Calculated properties

[r2SCAN+rVV10] clean Si(001)-(2×1) capped with a single atomic layer of Ge, reaction Si (adatom) + Ge (top layer) → Si (top layer) + Ge (adatom) (incorporation of an adatom), A = 2.36 nm² per surface cell (remark: not checked against measurements): incorporation energy, with negative values meaning that incorporation is favored = -0.28 eV
[RPBE//r2SCAN+rVV10] clean Si(001)-2×1, strained by +3.0% in its plane, reaction P (adatom) + Si (top layer) → P (top layer) + Si (adatom) (incorporation of an adatom), 2.51 nm² cell (remark: not checked against measurements; a bare dimer is flat rather than buckled in some state; its electronic state is in doubt; on this stretched face a flat dimer may be lower): incorporation energy, with negative values meaning that incorporation is favored = -0.18 eV
[r2SCAN+rVV10] clean Si(001)-2×1, with its top layer of Ge, reaction C (adatom) + Ge (top layer) → C (top layer) + Ge (adatom) (incorporation of an adatom), 2.36 nm² cell (remark: not checked against measurements; includes a rearrangement of the surface): incorporation energy, with negative values meaning that incorporation is favored = -1.55 eV
[RPBE//r2SCAN+rVV10] clean strained-Si (001) surface (2×1, +1.5% in-plane strain), reaction Bi (adatom) + Si (top layer) → Bi (top layer) + Si (adatom) (incorporation of an adatom), A = 2.44 nm² per surface cell (remark: not checked against measurements; includes a change in the dimers' buckling and spins; includes a rearrangement of the surface): incorporation energy, with negative values meaning that incorporation is favored = 0.17 eV
[rev-vdW-DF2//r2SCAN+rVV10] bare InP (110) surface, reaction Al (adatom) + In (top layer) → Al (top layer) + In (adatom) (incorporation of an adatom), in-plane supercell area of 1.47 nm² (remark: not checked against measurements): incorporation energy (negative if favourable) = -1.09 eV
[rev-vdW-DF2//r2SCAN+rVV10] bare GaN(112̄0), reaction In (adatom) + Ga (top layer) → In (top layer) + Ga (adatom) (incorporation of an adatom), A = 1.14 nm² per surface cell (remark: not checked against measurements; includes a rearrangement of the surface): incorporation energy, with negative values meaning that incorporation is favored = 1.03 eV
[HSE06-D3(BJ)//r2SCAN+rVV10] bare AlAs(110), reaction Si (adatom) + Al (top layer) → Si (top layer) + Al (adatom) (incorporation of an adatom), A = 1.36 nm² per surface cell (remark: not checked against measurements): incorporation energy, with negative values meaning that incorporation is favored = 0.00 eV
[RPBE//r2SCAN+rVV10] clean GaN(11-20), reaction Sc (adatom) + Ga (top layer) → Sc (top layer) + Ga (adatom) (incorporation of an adatom), 1.14 nm² cell (remark: not checked against measurements; includes a rearrangement of the surface): incorporation energy, with negative values meaning that incorporation is favored = -2.08 eV
[HSE06-D3(BJ)//r2SCAN+rVV10] bare GaAs(110), reaction Sb (adatom) + As (top layer) → Sb (top layer) + As (adatom) (incorporation of an adatom), A = 1.35 nm² per surface cell (remark: not checked against measurements): incorporation energy, with negative values meaning that incorporation is favored = 0.38 eV